Computed values

| compound | system | method | remark | net spin on the atom (in its Voronoi cell) [electrons] |
|---|---|---|---|---|
| silicon | V_{Si} center, charge -1, spin 1/2, about C2v symmetry, nucleus: Si with 4 Si at 2.35 to 2.36 Å, 3.99 Å from the atom with the most spin, mean of 4 alike | PBEsol on HSE06 geometries | not the lowest state that a search found; the ground state is unsure | 0.017 |